DFT-PBEsol predicts that MgAl2GeO6 (C2/c) has a min. optical phonon freq. at Γ (imag. as negative) of 91.60 cm^-1. DFT-PBEsol gives Sc4Te4Se (C2/m) a min. optical phonon freq. at Γ (imag. as negative) of 61.54 cm^-1. N12 predicts that strontium tellurate (C2/c) has a min. optical phonon freq. at Γ (imag. as negative) of 71.99 cm^-1, a one-third of the trace of the high-frequency dielectric tensor of 3.605 and a mean long-wavelength refractive index of 1.899. PET-OMAD-S+D3(BJ) (machine-learned potential) predicts that Sb6S3Se2Te4 (Cm) has a min. optical phonon freq. at Γ (imag. as negative) of 45.39 cm^-1. MACE-MPA-0 (machine-learned potential) gives Ir3RhIn4 (I4/mmm) a min. optical phonon freq. at Γ (imag. as negative) of 83.55 cm^-1. MACE-MPA-0 (machine-learned potential) gives HfTiNi2 (P21/m) a min. optical phonon freq. at Γ (imag. as negative) of 77.49 cm^-1. DFT-PBEsol gives Ba2SnBi2 (Cmc21) a min. optical phonon freq. at Γ (imag. as negative) of 24.77 cm^-1. MACE-MPA-0 (machine-learned potential) gives NaMn3O6 (C2/m) a min. optical phonon freq. at Γ (imag. as negative) of 108.3 cm^-1.